DFT results

PBE0 run on beta-silicon nitride in P6_3/m, no. 176, relaxed from P63 (remark: doubtful: it includes the strain energy of another functional's geometry) finished: ΔE (vs. P63/m phase) = -0.09 meV/atom